Na2ZnGeSe4 (Pc) was studied in r²SCAN50, where its computed E_gap equals 5.05 eV. NaYF4 (P4/mmm, tetragonal) was studied in r²SCAN, where its cell volume per atom equals 13.0 Å^3/atom. Within r²SCAN, CdBi2Te2Se2 (C2) (on the lattice of CdIn2Te2Se2) is found to have a lowest zone-center optical phonon frequency (negative if imaginary) of -29.80 cm-1. LaAuSn (P63mc, hexagonal) (-2% (0001) biaxial strain) was studied in OFR2, where its energy difference ΔE with respect to the unstrained lattice equals 9.863 meV atom⁻¹ and its mean in-plane stress (negative in compression) equals -2.996 GPa. Within PBEsol, PrCoSi (P4/nmm, tetragonal) is found to have a cell volume per atom of 17.5 Å^3/atom. Within SevenNet-l3i5 (machine-learned potential), LuSc3N2O3 (Cm, monoclinic) is found to have an E_form of -2.65 eV/atom. Within Stillinger-Weber (force field), CdHg4Zn3Te8 (P3m1) (remark: without LO-TO splitting) is found to have an ω_max(Γ) of 268 cm-1. WMo3SSe7 (P3m1, trigonal) was studied in evGW0@r²SCAN, where its computed lowest direct band-gap energy E_dir equals 1.429 eV. Within r²SCAN+rVV10, Al2In3NAs4 (Cm, monoclinic) is found to have a cell volume per atom of 22.8 Å^3/atom. Within HSE06, InB4N5 (Imm2, orthorhombic) is found to have a cell volume per atom of 7.3 Å^3/atom. Mg3Ti2Ru (P4/mmm, tetragonal) was studied in PBEsol+DMFT, where its computed E_gap equals 0.00 eV. MgCd3Zn2Se6 (P3m1, trigonal) (+2.4% (11-20) biaxial strain) was studied in PBEsol, where its cell volume per atom equals 26.5 Å^3/atom. Within LDA, Zn2InAl3O8 (R-3m, rhombohedral) is found to have an E_form of -2.81 eV/atom. Within HSE06, Mo6IrPt (Pm-3, cubic) is found to have a computed E_gap of 0.00 eV. Within LDA, LuAsS2 (Cm, monoclinic) is found to have an electron band mass of 0.40 m_0. Within HSE06, Cu2HgBrCl2I (P1, triclinic) is found to have a longest Cl–X distance (X = first-shell neighbor) of 2.350 Å. Ca2SnO4 (Pbam) (at 12 GPa) was studied in BLYP, where its computed E_gap equals 3.04 eV. When Ca2SnO4 (Pbam) at ambient pressure is measured, the band gap is 5.05 eV. Within HSE06+D3(BJ), InSiTe2S (C2, monoclinic) (at a pressure of 1 GPa) is found to have a cell volume per atom of 25.7 Å^3/atom. Within PBEsol+D3, Zn3Te2Cl2 (I213, cubic) is found to have an E_form of -0.62 eV/atom. Within r²SCAN+D3(BJ), cubic inverse perovskite Sr3GeO is found to have an E_form of -1.64 eV/atom. Within SCAN, MgCdGe2As4 (I-4) is found to have a computed E_gap of 0.59 eV. Within HSEsol, Mg2Rh2P (P4/mbm) is found to have a cell volume per atom of 15.3 Å^3/atom. KLi2As (Pmmn) was studied in PBEsol, where its cell volume per atom equals 22.8 Å^3/atom. ordered Mg0.75Zn0.25O (P-6m2, hexagonal) was studied in LDA, where its cell volume per atom equals 10.7 Å^3/atom. AuBiW2O8 (I-4, tetragonal) was studied in PBEsol, where its lowest zone-center optical phonon frequency (negative if imaginary) equals 48.27 cm-1, its mean electronic dielectric constant ε_∞ equals 6.380, its polarization-averaged long-wavelength refractive index equals 2.526 and its extraordinary minus ordinary refractive index equals -0.113. Ga5Sb3Se3 (Pmm2, orthorhombic) was studied in HSE06, where its computed lowest direct band-gap energy E_dir equals 0.794 eV. Within LDA, Li4AgCl5 (R3m) (-2% uniaxial strain along [1-100]) is found to have a computed E_gap of 2.51 eV. Nb5Ni (P4/mmm, tetragonal) was studied in PET-OMat-S (machine-learned potential), where its lowest zone-center optical phonon frequency (negative if imaginary) equals 58.63 cm-1. Within LDA, SeF4 (P21) is found to have a computed E_gap of 4.21 eV. Within MACE-MPA-0 (machine-learned potential), BaAuInGa2 (Imm2) is found to have a lowest zone-center optical phonon frequency (negative if imaginary) of 48.40 cm-1. AgIn5Te8 (P-42m, tetragonal) was studied in r²SCAN, where its cell volume per atom equals 36.0 Å^3/atom. VHf2NbC4 (Pmmm, orthorhombic) was studied in HSE06, where its electronic density of states near the Fermi level (within about 0.2 eV) equals 0.284 states/eV per atom.